Calculated properties

## LiSr2AuO4 [P4/mmm]
LDA results
C13: 40.78 GPa
C33: 176.9 GPa
C44: 44.81 GPa
isotropic Poisson ratio (VRH): 0.277
polycrystalline longitudinal elastic wave velocity v$_l$: 5.143 km s⁻¹
transverse sound velocity v$_t$ of the polycrystalline aggregate: 2.857 km s⁻¹

## C$_2$H$_5$N$_3$O$_3$ [Cc, No. 9], at a pressure of 2 GPa
r²SCAN+rVV10 results
average electron effective mass: 2.24 m_0

## AsS$_2$ [P$\bar{3}$m1, No. 164]
r²SCAN+D3(BJ) results
D(E) averaged from about 0.2 eV below to about 0.2 eV above E$_F$: 0.432 states/eV per atom
average Fermi velocity: 5.066 10⁵ m/s
energy per atom referenced to the C2/m structure: 86.45 meV per atom

## CI$_3$F$_3$Ge [C2/m, No. 12]
rVV10 results
harmonic average of the effective mass of holes over crystal directions: 1.654 m_0

## LiLa$_2$AuO$_2$Se$_2$ [P$\bar{4}$m2, No. 115]
GGA-PBEsol results
C13: 52.54 GPa
C33: 88.69 GPa
C44: 28.34 GPa
isotropic Poisson ratio (VRH): 0.301
polycrystalline longitudinal elastic wave velocity v$_l$: 4.021 km s⁻¹
transverse sound velocity v$_t$ of the polycrystalline aggregate: 2.145 km s⁻¹

## YSiGe [P6/mmm, No. 191]
GGA-PBEsol results
D(E) averaged from about 0.4 eV below to about 0.4 eV above E$_F$: 0.538 states/eV per atom

## Ta4Mn [I4/m], on the lattice of Ta4Mo
GGA-PBEsol results
D(E) averaged from about 0.2 eV below to about 0.2 eV above E$_F$: 0.928 states/eV per atom

## GdTlSe2 [R-3m]
B3PW91 results
highest spin magnetic moment among all atomic sites: 6.860 Bohr magnetons

## K$_2$ZnCl$_4$ [C2/m, No. 12]
DD-RSH-CAM results
theoretical energy gap: 7.44 eV

## Pb2SnTiO6 [P4/mmm]
GGA-PBEsol results
harmonic average of the effective mass of holes over crystal directions: 0.469 m_0
median of the energy distribution of optical transitions: 5.438 eV

## SiSe$_2$ [P$\bar{3}$m1, No. 164], uniaxial strain ∥ [11$\bar{2}$0]: -3%, transverse dimensions constant
HSE06+D3 results
theoretical energy gap: 0.81 eV
observed: unstrained SiSe2 (phase not stated): band gap = 2.4 eV

## C$_2$H$_8$N$_2$ [P2$_1$/c, No. 14]
rVV10 results
average electron effective mass: 0.62 m_0